Simulation summary

Nb$_4$C$_3$Si [P6$_3$/mmc, #194], hafnium substitutional on niobium (3-fold site), 12.5% Hf doping by vdW-DF-cx (remark: doubtful) => density of states within about 0.4 eV of the Fermi energy 0.366 states/eV per atom
Re3MoO12 [Im-3m], neutral Re vacancy, 32-atom cell by DFT-LDA (remark: doubtful) => density of states within about 0.4 eV of the Fermi energy 0.424 states/eV per atom